Calculated properties

Within BEEF-vdW on rev-vdW-DF2 geometries, an ordered monolayer of the sulfonic acid C4H10O3S (R-SO3H → RSO3* + H*, R = butyl, H* on a surface anion) on bare (010) facet of the β polymorph of Ga2O3 (2.91 molecules per nm², 2 per cell) (remark: this kind of calculation missed its lab check; such changes were mostly too negative) is found to have a coating-induced vacuum level shift without band bending of -0.43 eV. Within rev-vdW-DF2, an ordered monolayer of the thiol C6HF5S (R-SH → RS* + ½ H2, R = pentafluorophenyl) on bare Ta(110) (4.35 molecules per nm², 2 per cell) (remark: this kind of calculation missed its lab check; such changes were mostly too negative) is found to have a work function shift ΔΦ on coating of -0.23 eV. An ordered monolayer of the phosphonic acid C8H19O3P (R-PO(OH)2 → RPO3H* + ½ H2, R = octyl) on bare ZrN(100) (4.77 molecules per nm², 1 per cell) was studied in optB88-vdW on rev-vdW-DF2 geometries (remark: this kind of calculation missed its lab check; such changes were mostly too negative; noisy by about 0.05 eV), where its work function shift ΔΦ on coating equals 0.23 eV. An ordered monolayer of C6H6O (R-OH → RO* + ½ H2, R = phenyl) on bare Ir(111) (4.49 molecules per nm², 2 per cell) was studied in rev-vdW-DF2 (remark: this kind of calculation missed its lab check; such changes were mostly too negative), where its work function shift ΔΦ on coating equals -1.39 eV. Within r2SCAN+rVV10 on rev-vdW-DF2 geometries, an ordered monolayer of the silanetriol C10H7F17O3Si (O-H* + R-Si(OH)3 → O-Si(OH)2R* + H2O, R = 1H,1H,2H,2H-perfluorodecyl) on hydroxylated wurtzite ZnO(0001), with 5.6 bridging OH per nm² (3.7 molecules per nm², 2 per cell) (remark: this kind of calculation missed its lab check; the polar slab has an unscreened field; such changes were mostly too negative; the silanes aren't cross-linked; protons moved, so the layer isn't quite the equation's product; includes a rearrangement of the surface) is found to have a coating-induced vacuum level shift without band bending of 4.33 eV. An ordered monolayer of the alkene C20H40 (Ge-H* + R-CH=CH2 → Ge-CH2CH2R*, R = octadecyl) on Ge(111) with every atop Ge site capped by one H atom (4.81 molecules per nm², 2 per cell) was studied in optB88-vdW on rev-vdW-DF2 geometries (remark: this kind of calculation missed its lab check; such changes were mostly too negative), where its coating-induced vacuum level shift without band bending equals -0.91 eV. An ordered monolayer of the aminosilane C10H12F5NSi (O-H* + R-SiMe2(NMe2) → O-SiMe2R* + HNMe2, R = pentafluorophenyl) on OH-terminated 4H-SiC(0001), one OH per outermost Si atom (3.05 molecules per nm², 2 per cell) was studied in r2SCAN+rVV10 on rev-vdW-DF2 geometries (remark: this kind of calculation missed its lab check; on the hexagonally stacked one of this polytype's two terraces; such changes were mostly too negative; the uncoated slab has two close forms, which differ in work function), where its coating-induced vacuum level shift without band bending equals 1.02 eV. Within BEEF-vdW on rev-vdW-DF2 geometries, an ordered monolayer of the thiol C6H5F9S (R-SH → RS* + ½ H2, R = 1H,1H,2H,2H-perfluorohexyl) on bare Ru(0001) (3.17 molecules per nm², 2 per cell) (remark: this kind of calculation missed its lab check; such changes were mostly too negative) is found to have a work function shift ΔΦ on coating of 0.03 eV. Within optB88-vdW on rev-vdW-DF2 geometries, an ordered monolayer of the thiol C11H25NS (R-SH → RS* + ½ H2, R = 11-aminoundecyl) on Ni(111) (clean surface) (3.85 molecules per nm², 1 per cell) (remark: this kind of calculation missed its lab check; such changes were mostly too negative; noisy by about 0.05 eV) is found to have a work function shift ΔΦ on coating of -2.37 eV. Within BEEF-vdW on rev-vdW-DF2 geometries, an ordered monolayer of the amine C8H19N (R-NH2 → RNH2*, R = octyl) on Re(0001) (clean surface) (5.08 molecules per nm², 1 per cell) (remark: this kind of calculation missed its lab check; such changes were mostly too negative) is found to have a work function shift ΔΦ on coating of -3.04 eV. An ordered monolayer of the thiol C18H38S (R-SH → RS* + H*, R = octadecyl, H* on a surface anion) on bare rutile GeO2(110) (3.74 molecules per nm², 2 per cell) was studied in rev-vdW-DF2 (remark: this kind of calculation missed its lab check; sensitive to the slab's thickness; such changes were mostly too negative), where its coating-induced vacuum level shift without band bending equals -1.83 eV. An ordered monolayer of the carboxylic acid C12H24O2 (R-COOH → RCOO* + ½ H2, R = undecyl) on bare (110) surface of RuAl (3.99 molecules per nm², 1 per cell) was studied in optB88-vdW on rev-vdW-DF2 geometries (remark: this kind of calculation missed its lab check; r2SCAN+rVV10's magnetism here may be an artefact; such changes were mostly too negative; noisy by about 0.05 eV), where its work function shift ΔΦ on coating equals -0.98 eV. An ordered monolayer of the phosphonic acid C11H25O3P (R-PO(OH)2 → RPO3H* + ½ H2, R = undecyl) on Al(111) (clean surface) (3.63 molecules per nm², 1 per cell) was studied in BEEF-vdW on rev-vdW-DF2 geometries (remark: this kind of calculation missed its lab check; such changes were mostly too negative; a thicker slab binds a little more weakly), where its work function shift ΔΦ on coating equals -1.48 eV. Within optB88-vdW on rev-vdW-DF2 geometries, an ordered monolayer of the alcohol C4H10O (R-OH → RO* + H*, R = butyl, H* on a surface anion) on bare monoclinic ZrO2(001) (2.48 molecules per nm², 2 per cell) (remark: this kind of calculation missed its lab check; such changes were mostly too negative; the surface may rebuild to a lower form) is found to have a coating-induced vacuum level shift without band bending of -1.00 eV. Within BEEF-vdW on rev-vdW-DF2 geometries, an ordered monolayer of the phosphonic acid C12H27O3P (R-PO(OH)2 → RPO3H* + H*, R = dodecyl, H* on a surface anion) on bare rutile SnO2(110) (2.33 molecules per nm², 1 per cell) (remark: this kind of calculation missed its lab check; sensitive to the slab's thickness; such changes were mostly too negative; protons moved, so the layer isn't quite the equation's product) is found to have a coating-induced vacuum level shift without band bending of -1.16 eV. An ordered monolayer of the carboxylic acid C8H8O2 (R-COOH → RCOO* + ½ H2, R = benzyl) on Mo(110) (clean surface) (4.09 molecules per nm², 2 per cell) was studied in rev-vdW-DF2 (remark: this kind of calculation missed its lab check; such changes were mostly too negative; a carboxylate has bent over, and binds through its carbon too), where its work function shift ΔΦ on coating equals -0.71 eV. An ordered monolayer of the alcohol C10H5F17O (R-OH → RO* + H*, R = 1H,1H,2H,2H-perfluorodecyl, H* on a surface anion) on bare hexagonal La2O3(0001) (2.99 molecules per nm², 2 per cell) was studied in optB88-vdW on rev-vdW-DF2 geometries (remark: this kind of calculation missed its lab check; such changes were mostly too negative; includes a rearrangement of the surface), where its coating-induced vacuum level shift without band bending equals -0.47 eV. Within optB88-vdW on rev-vdW-DF2 geometries, an ordered monolayer of the thiol C11H25NS (R-SH → RS* + ½ H2, R = 11-aminoundecyl) on Pt(111) (clean surface) (4.28 molecules per nm², 2 per cell) (remark: this kind of calculation missed its lab check; such changes were mostly too negative; noisy by about 0.05 eV) is found to have a work function shift ΔΦ on coating of -2.46 eV. An ordered monolayer of the alkene C6H12 (C-H* + R-CH=CH2 → C-CH2CH2R*, R = butyl) on diamond(111) with each outermost C atom bearing one H (3.65 molecules per nm², 1 per cell) was studied in BEEF-vdW on rev-vdW-DF2 geometries (remark: this kind of calculation missed its lab check; such changes were mostly too negative), where its coating-induced vacuum level shift without band bending equals -0.29 eV. Within BEEF-vdW on rev-vdW-DF2 geometries, an ordered monolayer of the phosphonic acid C18H39O3P (R-PO(OH)2 → RPO3H* + H*, R = octadecyl, H* on a surface anion) on bare tetragonal SrTiO3(001), SrO-ended (4.95 molecules per nm², 3 per cell) (remark: this kind of calculation missed its lab check; such changes were mostly too negative) is found to have a coating-induced vacuum level shift without band bending of 1.99 eV. Within r2SCAN+rVV10 on rev-vdW-DF2 geometries, an ordered monolayer of the amine C8H19N (R-NH2 → RNH2*, R = octyl) on bare Pd(111) (5.09 molecules per nm², 1 per cell) (remark: this kind of calculation missed its lab check; r2SCAN+rVV10's magnetism here may be an artefact; such changes were mostly too negative) is found to have a work function shift ΔΦ on coating of -3.25 eV. An ordered monolayer of the amine C12H27N (R-NH2 → RNH2*, R = dodecyl) on bare WC(0001), ending in W (5.47 molecules per nm², 2 per cell) was studied in BEEF-vdW on rev-vdW-DF2 geometries (remark: this kind of calculation missed its lab check; such changes were mostly too negative), where its work function shift ΔΦ on coating equals -3.01 eV. Within r2SCAN+rVV10 on rev-vdW-DF2 geometries, an ordered monolayer of the phosphonic acid C12H27O3P (R-PO(OH)2 → RPO3H* + ½ H2, R = dodecyl) on pristine Ta-terminated θ-TaN (0001) surface (3.36 molecules per nm², 1 per cell) (remark: this kind of calculation missed its lab check; such changes were mostly too negative; a packing that reacted further is lower, so the layer may not last) is found to have a work function shift ΔΦ on coating of -3.20 eV. Within optB88-vdW on rev-vdW-DF2 geometries, an ordered monolayer of the thiol C6H6S (R-SH → RS* + ½ H2, R = phenyl) on bare CoSi2(111), ending in a Si-Co-Si trilayer (3.28 molecules per nm², 2 per cell) (remark: this kind of calculation missed its lab check; such changes were mostly too negative; noisy by about 0.05 eV) is found to have a work function shift ΔΦ on coating of -1.43 eV. Within r2SCAN+rVV10 on rev-vdW-DF2 geometries, an ordered monolayer of the thiol C11H24S (R-SH → RS* + H*, R = undecyl, H* on a surface anion) on bare rutile TiO2(110) (5.23 molecules per nm², 2 per cell) (remark: this kind of calculation missed its lab check; sensitive to the slab's thickness; such changes were mostly too negative; not every molecule is bonded to the surface; protons moved, so the layer isn't quite the equation's product) is found to have a coating-induced vacuum level shift without band bending of -0.91 eV.